Simulation summary

Formula  Space group  Method  Result  observed
Ag2SOH2  Pmn21  PBEsol  density ρ 5.350 g/cc; avg. NN distance r_NN 1.519 Å; a 6.179 Å; length of lattice vector b 5.385 Å; unit cell dimension c 4.958 Å; mean Ag-site bond distance (CN = 2) 2.305 Å  -
Ga3AlAsBi3  Pmm2, no. 25  r2SCAN  density ρ 6.603 g/cc; avg. NN distance r_NN 2.611 Å; a 4.357 Å; length of lattice vector b 8.760 Å; unit cell dimension c 6.181 Å; mean Bi-site bond distance (CN = 4) 2.732 Å  -
Co5IrTi2  Amm2, no. 38  r2SCAN  density ρ 10.27 g/cc; avg. NN distance r_NN 2.479 Å; a 4.109 Å; length of lattice vector b 5.151 Å; unit cell dimension c 8.904 Å; mean Ti-site bond distance (CN = 12) 2.570 Å  -
Hg4SeSPo2  I-4, no. 82  r2SCAN  density ρ 8.405 g/cc; avg. NN distance r_NN 2.688 Å; a 6.426 Å; unit cell dimension c 12.74 Å; mean Hg-site bond distance (CN = 4) 2.782 Å  -
Pt4CdSc  F-43m, no. 216  r2SCAN  density ρ 14.93 g/cc; avg. NN distance r_NN 2.789 Å; a 7.473 Å; mean Pt-site bond distance (CN = 6) 2.642 Å  -
PbGe5Si2  Pmm2  r2SCAN  density ρ 5.425 g/cc; avg. NN distance r_NN 2.435 Å; a 4.074 Å; length of lattice vector b 8.142 Å; unit cell dimension c 5.781 Å; mean Pb-site bond distance (CN = 4) 2.649 Å  -
SnZnNa2S4  I-42m, no. 121  r2SCAN  density ρ 3.001 g/cc; avg. NN distance r_NN 2.458 Å; a 5.476 Å; unit cell dimension c 13.22 Å; mean Na-site bond distance (CN = 4) 2.718 Å  -
MgS  P4_2/mnm, no. 136  r2SCAN  density ρ 1.979 g/cc; avg. NN distance r_NN 2.431 Å; a 6.821 Å; unit cell dimension c 4.066 Å; mean S-site bond distance (CN = 4) 2.450 Å  MgS (cubic, Fm-3m): density = 2.68 g/cm³ (298 K)